Simulation summary

Compound & Space group & Theory & Remark & Maximum-to-minimum directional phonon thermal conductivity ratio at room temperature from the r²SCAN functional & κ$_{lat}$ along the lowest-conductivity axis (T = 300 K, r²SCAN) [W/mK] & Average lattice thermal conductivity at room temperature from the Boltzmann transport equation with r2SCAN [W/mK] \\
\hline
monoclinic Sn$_5$Se$_7$ & C2/m & Boltzmann equation in r2SCAN & without scattering by electrons & 4.83 & 0.36 & 0.85 \\